1. V3Te2Se2 (C2/m), spins ferromagnetic: r²SCAN (remark: doubtful: it relaxed to a cell whose proportions differ from the given one's by over 8%) magnetic moment per atom 1.00 μB per atom
2. orthorhombic Dy1 Ni1 Ru1 (Imma): BEEF-vdW magnetic moment per atom 1.59 μB per atom